Computed values

Sr5SSe4 (I4/mmm), at 3 GPa / r²SCAN / calculated band gap Eg: 2.55 eV
SnPd5 (C2/m), +3% biaxial strain in the (010) plane / AM05 / calculated band gap Eg: 0.00 eV
Al3BaSi (I4mm) / LDA / calculated band gap Eg: 0.00 eV
GeS2 (Pnnm), on the lattice of PbS2 / r²SCANh / calculated band gap Eg: 1.19 eV; vs expt.: unstrained GeS2 (phase not stated): band gap = 3.4 eV